[DFT-PBE] B2InP3 (space group No. 146): volume = 16.2 Å³/atom